Calculated properties

[PBE+U] CsRbV2F8 (space group P4/nmm): a = 7.940 Å, lattice constant c = 6.613 Å
[DFT (PBEsol)] BaSrTi2O6 (space group P4mm): a = 3.928 Å, lattice constant c = 7.926 Å, density ρ = 5.656 g/cm3, average nearest-neighbor distance ⟨dNN⟩ = 2.083 Å